In experiments on unstrained GeSb2Te4 (stable, layered, R-3m), the density is 6.467 g/cm³ (calculated from lattice parameters). In experiments on unstrained GeSb2Te4 (trigonal, R-3m), a = 4.25, c = 41 Å.
Q: What does DFT-PBEsol give for rhombohedral GeSb₂Te₄ (GST124) in R-3m (+0.5% biaxial strain in the (10-10) plane)?
A: The a is 4.231 angstrom, the unit cell dimension c is 39.01 angstrom, the density ρ is 6.768 g/cm³, the average nearest-neighbor distance ⟨d_NN⟩ is 2.974 angstrom, the shortest Sb nearest-neighbour distance is 3.004 angstrom and the largest Sb–ligand distance in the first coordination shell is 3.155 angstrom.

Task: estimate the DFT-r2SCAN result for monoclinic Cu₂InGaO₄ in C2/m (+2% uniaxial strain along [001]).
Answer: a 11.58 angstrom, cell length b 3.108 angstrom, unit cell dimension c 5.574 angstrom, density ρ 6.292 g/cm³, average nearest-neighbor distance ⟨d_NN⟩ 1.898 angstrom and shortest Ga nearest-neighbour distance 2.002 angstrom

Q: What does DFT-r2SCAN give for TiGe3O8 in C2/m (+2% biaxial strain in the (010) plane)?
A: The a is 9.092 angstrom, the cell length b is 5.746 angstrom, the unit cell dimension c is 4.550 angstrom, the density ρ is 5.501 g/cm³, the average nearest-neighbor distance ⟨d_NN⟩ is 1.890 angstrom and the shortest O nearest-neighbour distance is 1.874 angstrom.

Task: estimate the DFT-PBEsol result for trigonal MgZnO₂ in P3m1 (+3% biaxial strain in the (0001) plane).
Answer: a 3.327 angstrom, unit cell dimension c 15.43 angstrom, density ρ 4.096 g/cm³, average nearest-neighbor distance ⟨d_NN⟩ 1.987 angstrom, shortest Zn nearest-neighbour distance 1.983 angstrom and largest Zn–ligand distance in the first coordination shell 2.011 angstrom